compound  symmetry  method  result
NbIrZn2  Pmmn  r2SCAN  average atomic basin volume of niobium from Bader analysis 13.7 Å3; average atomic basin volume of iridium from Bader analysis 21.4 Å3; average atomic basin volume of zinc from Bader analysis 12.9 Å3
Cr₂MnSi  Immm  r2SCAN  bare intraband plasma frequency ħω_p 3.07 eV; lowest bare plasma energy over all polarisations 1.56 eV; energy of the lowest plasmon mode 21.90 eV; αs (opaque sample) 44 %; luminous transmittance T_lum for a 10 nm thin film 13 %; bandwidth of hyperbolic dispersion 0.00 eV
C6H8N2O6  C2/c  HSE06  theoretical energy band gap 4.60 eV
C12H14Cu3N16O6  P-1  r²SCAN+rVV10  B/G 1.96; speed of longitudinal sound waves 3.66 km s⁻¹; vt 2.02 km s⁻¹; Debye-averaged speed of sound 2.25 km s⁻¹; Debye temperature 307 K; amorphous limit of the lattice thermal conductivity 0.90 W/m·K
Sc₅Ru₄Zn  P4/mmm  r2SCAN  mean Bader charge on scandium atoms 1.48 e; mean Bader charge on ruthenium atoms -1.59 e; mean Bader charge on zinc atoms -1.03 e
Ti₄IrAl  C2/m  r2SCAN  absorption cross section per unit volume of a small sphere in water from 400 to 700 nm 12 μm²/μm³; absorption cross section per unit volume of a small sphere in water from 700 to 1350 nm 3.4 μm²/μm³
C₄H₃N₃O₄  P2₁/c  r²SCAN+rVV10  mean Bader charge on carbon atoms 1.12 e; mean Bader charge on hydrogen atoms 0.43 e; mean Bader charge on oxygen atoms -0.87 e; mean Bader charge on nitrogen atoms -0.77 e
FeRu₂(CO)₆Cl₆·8H₂O  P-1  r²SCAN+U+rVV10  principal component of the electric field gradient at the iron site 19.0 ×10²¹ V/m²; (Vxx − Vyy)/Vzz at the Fe site 0.64; principal component of the electric field gradient at the ruthenium site -3.26 ×10²¹ V/m²; (Vxx − Vyy)/Vzz at the Ru site 0.82; magnitude of the Ru quadrupole coupling constant 36.3 MHz; frequency of the uppermost Ru NQR line 9.89 MHz
BiAlGeO₅  Pbam  r²SCAN + spin-orbit coupling  spin-splitting energy ΔE (VB) 0.00 meV; α (VB spin splitting) 0.00 eV Å; conduction-band spin splitting 0.00 meV; spin-splitting coefficient αCB 0.00 eV Å
Ir2Zn3Al8  Cmmm  r2SCAN  average volume per atom 16.5 Å^3/atom
LiScGa₂Cl₆  P2₁/c  r²SCAN shifted to the HSE06 gap  threshold energy for direct absorption of 1 per micrometer 4.23 eV; theoretical absorption onset relative to the band gap 0.23 eV; threshold energy for direct absorption of 10 per micrometer 4.35 eV; direct absorption coefficient at 589 nm 0.00 per μm; theoretical maximum power conversion efficiency of a 0.5 μm thick solar cell from direct absorption 0.0 %
NbPt₅Al₄  Pmmm  r2SCAN  Pt–Al nearest-neighbor distance 2.61 Å; distance between nearest niobium atoms 2.82 Å
Au2Bi3  P21/m  r²SCAN+rVV10  reflectance at 450 nm 66 %; reflectance at 550 nm 68 %; reflectance at 633 nm 71 %; reflectance at 650 nm 72 %
RbNiH3  P63/mmc  r2SCAN  Rb 4p electron count per atom (filled states) 6.0; occupied Rb 4p band center relative to the valence band maximum -11.80 eV; Ni 3d electron count per atom (filled states) 8.8; occupied Ni 3d band center relative to the valence band maximum -1.99 eV; H 1s electron count per atom (filled states) 1.4; occupied H 1s band center relative to the valence band maximum -4.49 eV
Y₇BCl₁₂  R-3  r²SCAN+rVV10  formation energy from the elements -2.28 eV/atom
Ra₂CrN₃  P-1  r2SCAN  magnetic moment 0.00 μ_B/atom